Simulation summary

* LaScTa2O8 in C2, constrained to the LaYTa2O8 lattice: PBE (remark: doubtful) hole effective mass (harmonic mean over directions) 2.086 m0
* GeSi2O6 in C222: r2SCAN (remark: doubtful) hole effective mass (harmonic mean over directions) 3.016 m0
* Cs2BaPbCl6 in P4/mmm: PBE+D3 hole effective mass (harmonic mean over directions) 0.349 m0
* ordered Sn0.75Ge0.25O2 in P2: revPBE (remark: doubtful) hole effective mass (harmonic mean over directions) 2.522 m0